{"compound": "C₂CaO₆Pb", "space_group": "R-3", "method": "HSE06", "calculated energy gap [eV]": 5.6}